According to LAK, a neutral S vacancy (site 4 of 6) in MgCd4HgS6 (Cm) (36-atom cell, from the pure elements) (remark: doubtful: it includes the strain energy of another functional's geometry) has an energy of formation of 1.81 eV.
At the DFT-r2SCAN level, substitutional Cu on the Ni site in BaNi₂Al₉ (P6/mmm, No. 191) (1/4 substitution) shows a substitution energy of 1.63 eV.
At the DFT-HSE06 level, a neutral Te-site vacancy (site 4 of 7) in ordered CdSe₀.₁₂₅Te₀.₈₇₅ (R3m, No. 160) (48 atoms/cell) shows a mean outward NN displacement Δr around the defect of -0.392 Å and a max. displacement of host atoms of 0.806 Å.
According to PET-OMat-S (machine-learned potential), a neutral As-site vacancy (site 3 of 5) in InGa₂B₂As₅ (Cm, No. 8) (vs. pure elements, 30 atoms/cell) has an energy of formation of 2.69 eV.
At the HISS+SOC level, the MgYNiCu(110) surface (F-43m, No. 216) (film thickness 9.2 Å) shows a theoretical band gap Eg of 0.00 eV.
According to DFT-HSE06, La₆C₂BiSb (Fm-3m, No. 225) has a density of states within about 0.4 eV of the Fermi energy of 0.581 states/eV per atom, a modulus of rigidity (Hill average) of 43.39 GPa, a Hill Young's modulus EH of 107.0 GPa, a mixing energy relative to La₃CSb and La₃CBi in the Pm-3m structure of 0.853 meV atom⁻¹, a Poisson's ratio (Voigt–Reuss–Hill average) of 0.233 and a polycrystalline longitudinal sound velocity of 4.210 km s⁻¹.
At the DFT-HSE06 level, substitutional C on the N site (site 3 of 5) in InGa₅N₅Sb (P3m1, No. 156) (1/15 substitution) shows a substitution energy of 2.82 eV.
According to DFT-PBEsol, the MgNiSn₂(100) surface (Cmmm, No. 65) (film thickness 11.5 Å) has a theoretical band gap Eg of 0.00 eV.
According to DFT-r2SCAN, the Mg₅TiIr₆(001) surface (Immm, No. 71) (film thickness 6.5 Å) has a density of states within about 0.2 eV of the Fermi energy of 0.725 states/eV per atom.
According to revTPSS, ScCu2Al3 (P6/mmm) has a density of states within about 0.4 eV of the Fermi energy of 0.305 states/eV per atom.
At the DFT-HSE06 level, a neutral In interstitial in Pd₈In₂Bi (P4/mmm, No. 123) (33 atoms/cell) shows a density of states within about 0.4 eV of the Fermi energy of 0.226 states/eV per atom.
According to DFT (LDA), H₂InCl₅ (P1, No. 1) has a hole effective mass (harmonic mean over directions) of 1.738 m_e.
At the HISS level, a (010) slab of Mg₂PtAg₃O₆ (thickness ≈ 14 Å, indexed as {11-20} in the underlying hexagonal cell, Sr substituted for the outermost Mg) shows a density of states within about 0.2 eV of the Fermi energy of 0.339 states/eV per atom.
At the DFT-PBEsol level, the KMnTe₂(100) surface (I-4m2, No. 119) (film thickness 4.3 Å) shows a ⟨dNN⟩ of 2.728 Å, a vertical distance between the film's topmost and bottommost nuclei of 5.040 Å and a shortest interatomic distance of 2.438 Å.
According to DFT-PBEsol, substitutional Cu on the Rh site in NbRhCo₂ (P4/mmm, No. 123) (1/8 substitution) has a substitution energy of 0.83 eV.
According to PET-OMat-S (machine-learned potential), Ru₄Co₉Cu (P3m1, No. 156) has a modulus of rigidity (Hill average) of 104.2 GPa, a Hill Young's modulus EH of 265.0 GPa, a stiffness matrix element C11 of 351.4 GPa, a stiffness matrix element C12 of 132.9 GPa, a stiffness matrix element C13 of 108.3 GPa and a stiffness matrix element C33 of 345.2 GPa.
At the DFT-PBEsol level, CrRu₅Si₄ (P4/mmm, No. 123) (remark: not the ground state; doubtful) shows a spin polarization near the Fermi level of 18.31 %.
At the optB88-vdW level, the CrFe₂Rh₃(010) surface (Cmmm, No. 65) (film thickness 11.2 Å) (remark: doubtful) shows a magnetic moment per atom of 1.12 μB/atom.
According to DFT-PBEsol, the KCd₂Zn₂As₃(11-20) surface (R-3m, No. 166) (film thickness 10.5 Å) has an electron affinity χ of 3.72 eV.
At the r2SCAN+SOC level, Y₃ScAg₂ (P4/mmm, No. 123) shows a density of states within about 0.2 eV of the Fermi energy of 0.972 states/eV per atom.
At the PET-OMAD-S (machine-learned potential) level, Cu₄Ag₂PdIn₃Sn₂ (Pm, No. 6) shows a mean atomic volume of 19.0 Å³/atom.
At the MGGAC level, the Ru₂Si(100) surface (C2/m, No. 12) (film thickness 19.4 Å) shows a work function Φ of 4.12 eV.
At the DFT-r2SCAN level, TaSiP (P4/nmm, No. 129) shows a theoretical band gap Eg of 0.00 eV.
According to DFT (LDA), substitutional Hg on the Al site (next to 1 Cl) in Al₂Te₂ClI (Cm, No. 8) (1/12 substitution) has a net spin magnetisation per cell of 0.933 μ_B and a maximum local spin moment of 0.253 μ_B.
At the r2SCAN+D3(BJ) level, substitutional Hg on the Ga site (site 1 of 2) in In₃Ga₂Al₃P₈ (Cm, No. 8) (1/4 substitution) (remark: doubtful: the moment doesn't fit the electron count, so bands are partly filled on this k-mesh) shows a net spin magnetisation per cell of 0.555 μ_B and a maximum local spin moment of 0.138 μ_B.
According to DFT (LDA), a neutral N-on-Br antisite defect in Li₅NBr₂ (Immm, No. 71) (vs. pure elements, 40 atoms/cell) (remark: doubtful: it includes the strain energy of another functional's geometry) has an energy of formation of 6.50 eV.
At the vdW-DF3-opt2 level, GaBN₂ (Amm2, No. 38) (remark: doubtful: the cell and its end members may not have kept one structure) shows a mixing energy relative to BN and GaN in the P-6m2 structure of 181.9 meV atom⁻¹.
At the DFT-PBEsol level, substitutional Ti on the W site in δ-tungsten mononitride (P-6m2, No. 187) (1/18 substitution) shows a substitution energy of -4.23 eV.
At the DFT-PBEsol level, TiCoNi2Si2 (P21/m) shows a mean atomic volume of 11.7 Å³/atom.
At the optB86b-vdW level, MnCo4Ge6 (I-42m) shows a density of states within about 0.4 eV of the Fermi energy of 0.429 states/eV per atom, a spin polarization near the Fermi level of -18.70 % and a maximum local spin moment of 3.875 μ_B.
At the DFT-r2SCAN level, Cd₆S₅Te (C2, No. 5) shows an E_f of -0.77 eV per atom.
At the DFT-r2SCAN level, Ba₈ZnGa₂ (C2/m, No. 12) shows a density of states within about 0.4 eV of the Fermi energy of 0.955 states/eV per atom.